Computed values

Formula, System, Theory, Remark, C_Q (e²qQ/h) of ²H [MHz], EFG tensor asymmetry
"In-Ga-Zn oxide (amorphous, 1:1:2 metal atomic ratio)", "H atom (neighbours Zn at 1.67 Å (which has 3 O), Zn at 1.72 Å (3 O), In at 2.36 Å (5 O); nearest O at 2.71 and 2.72 Å) at an O vacancy holding one H (charge +1; as H on metal; the missing O was bonded to 1 In, 1 Ga and 2 Zn; nearest metals Zn at 1.9 Å, Zn at 1.9 Å, In at 2.3 Å, Ga at 2.9 Å and Ga at 3.6 Å)", HSE06 on r²SCAN geometries, "such values missed their lab check, which had only other elements; a learned potential made the glass", 0.053, 0.76